{"compound": "Ag2Cu4AsPS8", "space_group": "Pm", "method": "HSE", "energy of formation [eV/atom]": -0.31}
{"compound": "Sc₂Hf₃ZrAl₆", "space_group": "No. 44", "method": "r²SCAN", "energy of formation [eV/atom]": -0.43}
{"compound": "SrPd2Si2", "space_group": "I4/mmm", "method": "r²SCAN", "energy of formation [eV/atom]": -0.77}
{"compound": "AgZnPS4", "space_group": "I-4", "method": "GGA-PBEsol", "energy of formation [eV/atom]": -0.39}
{"compound": "Cs₂Ge₃Te₅", "space_group": "No. 12", "method": "LDA", "remark": "doubtful: it includes the strain energy of another functional's geometry", "energy of formation [eV/atom]": -0.39}
{"compound": "Sr₂P", "space_group": "No. 166", "method": "PET-MAD-S 1.6 (machine-learned potential)", "energy of formation [eV/atom]": -1.05}
{"compound": "WNi4", "space_group": "I4/m", "method": "GGA-PBEsol", "energy of formation [eV/atom]": -0.13}
{"compound": "Y₆AsBi₄Sb", "space_group": "No. 5", "method": "r²SCAN", "energy of formation [eV/atom]": -1.29}
{"compound": "Pu₄SO₃F₄", "space_group": "No. 121", "method": "GGA-PBEsol", "energy of formation [eV/atom]": -3.11}
{"compound": "PdNiZnIn", "space_group": "No. 216", "method": "vdW-DF-cx", "remark": "doubtful: it includes the strain energy of another functional's geometry", "energy of formation [eV/atom]": -0.31}
{"compound": "MgAc₂O₄", "space_group": "No. 139", "method": "LDA", "remark": "doubtful: it includes the strain energy of another functional's geometry", "energy of formation [eV/atom]": -3.54}
{"compound": "BaPdO₃", "space_group": "No. 186", "method": "LDA", "remark": "doubtful: it includes the strain energy of another functional's geometry", "energy of formation [eV/atom]": -1.91}
{"compound": "SrRuPb₂O₆", "space_group": "No. 14", "method": "r²SCAN", "remark": "doubtful: it includes the strain energy of another functional's geometry", "energy of formation [eV/atom]": -1.60}
{"compound": "SrCaMg₅Ag", "space_group": "No. 6", "method": "PET-OMat-S (machine-learned potential)", "energy of formation [eV/atom]": -0.09}
{"compound": "In3AlP2Sb2", "space_group": "Amm2", "method": "r2SCAN+rVV10", "energy of formation [eV/atom]": -0.26}
{"compound": "W4Mo2C3", "space_group": "Cm", "method": "HSE", "remark": "doubtful: it includes the strain energy of another functional's geometry", "energy of formation [eV/atom]": -0.06}
{"compound": "Lu2MoO6", "space_group": "I-42m", "method": "WC", "remark": "doubtful: it includes the strain energy of another functional's geometry", "energy of formation [eV/atom]": -2.97}
{"compound": "Bi₂TaNbO₈", "space_group": "No. 3", "method": "r²SCAN", "energy of formation [eV/atom]": -2.38}
{"compound": "ScIn3Ti2Zn2N2", "space_group": "Fmmm", "method": "PET-OMat-S (machine-learned potential)", "energy of formation [eV/atom]": -0.20}
{"compound": "VIr₃In₂", "space_group": "No. 123", "method": "r²SCAN", "energy of formation [eV/atom]": -0.30}
{"compound": "In6TaVO8", "space_group": "Pmm2", "method": "r²SCAN", "energy of formation [eV/atom]": -1.71}
{"compound": "Cr2CoGe", "space_group": "F-43m", "method": "r²SCAN", "remark": "doubtful", "energy of formation [eV/atom]": 0.23}
{"compound": "SrCaMg₆", "space_group": "No. 123", "method": "HSE", "remark": "doubtful: it includes the strain energy of another functional's geometry", "energy of formation [eV/atom]": -0.03}
{"compound": "Zr4PtCu", "space_group": "I422", "method": "r²SCAN", "energy of formation [eV/atom]": -0.49}